Calculated properties

* rhombohedral Zr6Mo intermetallic [R-3, rhombohedral]: GGA-PBEsol average volume per atom 21 Å³ per atom
* trigonal potassium scandium bromide (KSc2Br6) [P-31m, trigonal]: PET-OMat-S (machine-learned potential) average volume per atom 35 Å³ per atom
* trigonal tungsten tin carbide (WSn4C5) [P3m1, trigonal]: r²SCAN+rVV10 average volume per atom 15 Å³ per atom
* BaHSeBr [P63mc]: SevenNet-l3i5 (machine-learned potential) average volume per atom 33 Å³ per atom
* Mo3Si5Ge [C2]: HSE average volume per atom 13 Å³ per atom
* tetragonal vanadium boride (V2B) [I4/mcm, tetragonal], under an applied pressure of 20 GPa: OFR2 average volume per atom 10 Å³ per atom
* HgAsP [C2]: GGA-PBEsol average volume per atom 21 Å³ per atom
* KBa2BiO5 [Immm], -1.5% biaxial strain in the (010) plane: MACE-MPA-0 (machine-learned potential) average volume per atom 19 Å³ per atom
* FeCo2Ni2 [R3m], -1.5% biaxial strain in the (0001) plane: MEAM (force field) average volume per atom 11 Å³ per atom
* monoclinic sodium bismuth titanium oxide (NaBiTi2O6) [C2/c, monoclinic]: GGA-PBEsol average volume per atom 15 Å³ per atom
* monoclinic Ce3Co2Zn2 intermetallic [C2/m, monoclinic]: SOGGA average volume per atom 19 Å³ per atom
* orthorhombic Mo10Fe4Al intermetallic [Amm2, orthorhombic]: GGA-PBE average volume per atom 14 Å³ per atom
* tetragonal barium ruthenium mercury nitride (Ba2RuHgN) [P4/mmm, tetragonal]: r²SCAN average volume per atom 26 Å³ per atom
* In2AlGa5P6As2 [Pm]: GGA-PBEsol average volume per atom 22 Å³ per atom
* TiNbGe2Si2 [C2]: r²SCAN average volume per atom 15 Å³ per atom
* triclinic cadmium zinc mercury selenide (Cd4ZnHgSe6) [P1, triclinic]: r²SCAN average volume per atom 28 Å³ per atom
* rhombohedral Ti2CuAl2 intermetallic [R3m, rhombohedral]: GGA-PBEsol average volume per atom 15 Å³ per atom
* rhombohedral MoCo intermetallic [R-3m, rhombohedral]: WC (remark: not the ground state) average volume per atom 13 Å³ per atom
* monoclinic CdAg2SiSe2Te2 [Pm, monoclinic]: GGA-PBEsol average volume per atom 28 Å³ per atom
* orthorhombic SnBa2SeS6 [Pmn2_1, orthorhombic]: r²SCAN average volume per atom 26 Å³ per atom
* PtZr3S6Se2 [R-3m]: vdW-DF2 average volume per atom 25 Å³ per atom
* monoclinic Ti3Al7 intermetallic [C2/m, monoclinic], -2.4% (001) biaxial strain: r²SCAN average volume per atom 15 Å³ per atom
* Rb2CaMgAs2 [P-4m2]: DFT-LDA average volume per atom 29 Å³ per atom
* orthorhombic C4H12Si [Pnma, orthorhombic], under an applied pressure of 4 GPa: SevenNet-l3i5+D3(BJ) (machine-learned potential) average volume per atom 7 Å³ per atom